First-principles data

crystal & symmetry & system & theory & result \\
\hline
TiV$_{2}$Mo & F-43m & point defect Ag$_\text{Mo}$, doped with 12.5% silver & TASK & near-Fermi-level density of states (DOS, window half-width ≈ 0.4 eV) 1.362 states/eV per atom \\
hcp In & P63/mmc & - & PBEsol & near-Fermi-level density of states (DOS, window half-width ≈ 0.4 eV) 0.460 states/eV per atom \\
Zr$_{5}$Sn$_{3}$Si & P6$_{3}$/mcm & neutral point defect Sn$_\text{Si}$, periodic cell with 36 atoms & PBEsol & near-Fermi-level density of states (DOS, window half-width ≈ 0.4 eV) 0.582 states/eV per atom \\
LaRh$_{2}$GaGe & I4mm & - & BLYP & near-Fermi-level density of states (DOS, window half-width ≈ 0.4 eV) 0.532 states/eV per atom \\
TiMo3S5Se3 & Cm & neutral S-on-Mo antisite (site 2 of 3), 24-atom cell & HSE06+D3(BJ) & near-Fermi-level density of states (DOS, window half-width ≈ 0.4 eV) 0.194 states/eV per atom \\
BaNi$_{2}$Ge & P6$_{3}$/mmc & point defect As$_\text{Ge}$, 1 of 8 replaced & r²SCAN & near-Fermi-level density of states (DOS, window half-width ≈ 0.4 eV) 0.666 states/eV per atom \\
Ru$_{2}$PtCuAl$_{2}$ & Cmmm & neutral point defect Ru$_\text{Cu}$, periodic cell with 24 atoms & r²SCAN+SOC & near-Fermi-level density of states (DOS, window half-width ≈ 0.4 eV) 0.702 states/eV per atom \\
La$_{8}$As$_{4}$PSe$_{3}$ & R-3m & neutral point defect Va$_\text{As}$ (site 1 of 2), periodic cell with 32 atoms & r²SCAN+SOC & near-Fermi-level density of states (DOS, window half-width ≈ 0.4 eV) 0.458 states/eV per atom \\
B$_{3}$NPAs & Cm & neutral point defect N$_\text{As}$, periodic cell with 24 atoms & GFN1-xTB (tight binding) & near-Fermi-level density of states (DOS, window half-width ≈ 0.4 eV) 0.162 states/eV per atom \\
SnZrNb$_{2}$S$_{8}$ & P2/m & neutral point defect Sn$_\text{Nb}$ (site 2 of 2), periodic cell with 24 atoms & r²SCAN & near-Fermi-level density of states (DOS, window half-width ≈ 0.4 eV) 0.370 states/eV per atom \\
ordered Mg$_{0.5}$Zn$_{1.5}$Y & P-3m1 & point defect Ti$_\text{Y}$ (site 3 of 3), 1 of 12 replaced & HSE06 & near-Fermi-level density of states (DOS, window half-width ≈ 0.4 eV) 0.423 states/eV per atom \\
La2AgCu3As4 & P-4m2 & - & r²SCAN & near-Fermi-level density of states (DOS, window half-width ≈ 0.4 eV) 0.186 states/eV per atom \\
SrAuZn$_{2}$Ge & Fmm2 & - & SCAN+rVV10 & near-Fermi-level density of states (DOS, window half-width ≈ 0.4 eV) 0.305 states/eV per atom \\
δ-AuSn & - & - & mBEEF & near-Fermi-level density of states (DOS, window half-width ≈ 0.4 eV) 0.330 states/eV per atom \\
Ti$_{8}$Al$_{7}$Ge & Imma & distant dopant pair & PBEsol & near-Fermi-level density of states (DOS, window half-width ≈ 0.4 eV) 0.826 states/eV per atom; pair binding energy (negative = bound) 0.050 eV \\
L12 Pt$_{3}$Sn & - & point defect Al$_\text{Pt}$, 1 of 24 replaced & LDA & near-Fermi-level density of states (DOS, window half-width ≈ 0.4 eV) 0.389 states/eV per atom \\
Pd$_{3}$Au$_{2}$AgSn$_{6}$ & C2/m & point defect Cd$_\text{Sn}$ (next to 2 Ag, 1 Au and 3 Pd), 1 of 18 replaced & PBEsol & near-Fermi-level density of states (DOS, window half-width ≈ 0.4 eV) 0.372 states/eV per atom \\
dihafnium sulfide & P6$_{3}$/mmc & point defect Sb$_\text{Hf}$, 1 of 16 replaced & HSE06 & near-Fermi-level density of states (DOS, window half-width ≈ 0.4 eV) 0.332 states/eV per atom \\
Nb$_{3}$CoRh$_{2}$ & C2/m & - & r²SCAN & near-Fermi-level density of states (DOS, window half-width ≈ 0.4 eV) 0.956 states/eV per atom; NbRh–NbCo mixing energy (P2/m endmembers as reference) 22.67 meV atom⁻¹ \\
FeRh$_{4}$AuGa$_{2}$ & P4/mmm & neutral point defect Va$_\text{Au}$, periodic cell with 32 atoms & PBEsol & near-Fermi-level density of states (DOS, window half-width ≈ 0.4 eV) 0.813 states/eV per atom; spin polarization P close to the Fermi level 5.86 %; total spin magnetic moment of the cell 16.3 Bohr magnetons; maximum local spin moment 3.105 Bohr magnetons \\
Ba$_{2}$Au & I4$_{1}$/amd & point defect Pt$_\text{Au}$, 1 of 8 replaced & PBEsol & near-Fermi-level density of states (DOS, window half-width ≈ 0.4 eV) 0.815 states/eV per atom \\
MnCuFe3Al3 & Imm2 & - & PBEsol & near-Fermi-level density of states (DOS, window half-width ≈ 0.4 eV) 0.941 states/eV per atom; spin polarization P close to the Fermi level -11.12 %; maximum local spin moment 2.388 Bohr magnetons; Mn$_{2}$Fe$_{3}$Al$_{3}$–Cu$_{2}$Fe$_{3}$Al$_{3}$ mixing energy (Immm endmembers as reference) 52.51 meV atom⁻¹ \\
Y4RuNi3 & P4/mmm & - & PBEsol & near-Fermi-level density of states (DOS, window half-width ≈ 0.4 eV) 0.562 states/eV per atom \\
β-Ti$_{3}$Au & - & point defect Co$_\text{Au}$, doped with 12.5% cobalt & r²SCAN+SOC & near-Fermi-level density of states (DOS, window half-width ≈ 0.4 eV) 1.062 states/eV per atom \\